| crystal | functional | remark | result |
|---|---|---|---|
| I4/mmm TiAl3(101) on Fm-3m K2Te(111) | r²SCAN+rVV10 | - | shortest distance across 2.65 Å; interface dipole 2.19 eV |
| P₀.₆Ho₀.₄O₂.₁/GaN interface | r²SCAN with hybrid band edges | a learned potential made the glass; this method failed a lab check: barrier for electrons; 4f levels left out | electron barrier 3.746 eV |